Compound; System; Theory; Remark; Lower limit of log10 of the uptake rate on oxidised Cu over that on SiO2 (250 °C); Upper limit of log10 of the uptake rate on oxidised Cu over that on SiO2 (250 °C)
(100) face of Cu2O with 5.6 bridging OH groups per square nanometer, as a model of natively oxidized copper, against amorphous SiO2 with 4.1 OH groups per square nanometer; "initial uptake of MoCl5 after the inhibitor acetic acid (100 Pa; a full layer wherever it stays), p_precursor = 10 Pa"; transition-state theory on r²SCAN+rVV10 (no better than guessing on published processes); "this method missed its lab check on sticking probabilities; first steps on ideal surfaces, not a film's selectivity; one patch of a glass that a learned potential made; the limits are for a further step that takes 1 s or no time; the slab has a lower form; this approach missed its lab check on selectivity; uptake on oxidised Cu is rough"; 7.1; 17.5